Calculations on an In atom (bonded to 5 O; 3.75 Å from the defect) at interstitial H (charge +1; as a hydroxyl; nearest metals Ga at 2.4 Å, Zn at 2.4 Å, Zn at 2.7 Å, In at 3.0 Å and In at 3.2 Å) in amorphous In-Ga-Zn oxide (In:Ga:Zn = 3:1:1) with LAK on r²SCAN geometries (remark: such values missed their lab check, which had only other elements; a learned potential made the glass) yield an indium-115 quadrupolar coupling C_Q of -135 MHz.
Calculations on a Ga atom (bonded to 5 O; 3.62 Å from the defect) at an O vacancy (charge +2; the missing O was bonded to 2 In, 1 Ga and 1 Zn; nearest metals In at 2.0 Å, Zn at 2.0 Å, In at 2.4 Å, Ga at 2.6 Å and Ga at 3.6 Å) in amorphous oxide with a metal composition of In:Ga:Zn = 2:3:1 with r2SCAN (remark: such values missed their lab check; a learned potential made the glass) yield a ⁷¹Ga C_Q of -12.7 MHz and a quadrupolar asymmetry parameter η_Q of 0.88.
Calculations on C trapped at a vacancy of N in TiAlN2 in I41/amd (C next to 3 Al and 3 Ti) with r2SCAN (remark: not checked against measurements) yield a binding energy of interstitial carbon to the vacancy excluding ZPE (positive for attraction) of 6.76 eV and an interstitial C–vacancy binding energy including zero-point energy (positive = attractive) of 6.79 eV.
Calculations on the post-reaction complex of the gas-phase protolysis SiH2I2 + CH3C(O)OH → SiH2IOC(CH3)(O) + HI (multiplicity: singlet) with PW6B95-D3(BJ)//ωB97X-D3(BJ) (remark: not checked against measurements) yield a ΔH_298 with respect to the isolated reactants of -16.9 kJ/mol.